First-principles data

Within r2SCAN meta-GGA, tetragonal BePt₂Mn (P4/mmm) is found to have a calculated Eg of 0.00 eV. Within r2SCAN+U, triclinic Mn₅Li₄O₁₁ (P1̄) is found to have a calculated Eg of 0.67 eV. Within DFT (PBE), ScTi2Fe2Si3 (Cmcm) is found to have a V/N of 14.4 Å3/atom. Within DFT (PBE), Ca2MnOsO6 (P21/c) is found to have a density ρ of 6.18 g/cm3, an energy of cohesion of 5.53 eV/atom and a DOS(EF) of 0.17 per eV per atom. orthorhombic BiAgK₂ (Cmcm) was studied in r2SCAN+rVV10, where its bulk modulus K equals 19 GPa. monoclinic Cu₂Na₂TeO₆ (C2/m) was studied in r2SCAN meta-GGA, where its calculated Eg equals 1.60 eV. Within r2SCAN+rVV10, CsMgFeSe2S (Cmcm) is found to have a V/N of 26.4 Å3/atom. orthorhombic Fe₂SrOS₂ (Pmmn) was studied in r2SCAN meta-GGA, where its V/N equals 18.7 Å3/atom. tetragonal Pb₂CsBr₅ was studied in r2SCAN+rVV10, where its V/N equals 33.5 Å3/atom. Within r2SCAN+rVV10, triclinic Au₄I₅Br (P1) is found to have a ΔHf of -0.02 eV/atom. Within DD-RSH-CAM, tetragonal AlKSiS₄ (I4̄) is found to have a calculated Eg of 6.06 eV. Within HSE06 hybrid DFT, orthorhombic InBiO₃ (Pnma) is found to have a net magnetization of 0.00 μB per atom. hexagonal Zn₂Mn₆ScGe₄ (P6/mmm) was studied in r2SCAN meta-GGA, where its ΔHf equals -0.19 eV/atom. triclinic Rh₂TeBr₄Cl (P1̄) was studied in HSE06 hybrid DFT, where its calculated Eg equals 1.71 eV. rhombohedral Mo₂PbTl₂O₈ (R3̄m) was studied in HSE06 hybrid DFT, where its calculated minimum direct energy gap equals 4.37 eV. Within HSE06 hybrid DFT, cubic PbYK (F4̄3m) is found to have a V/N of 38.6 Å3/atom.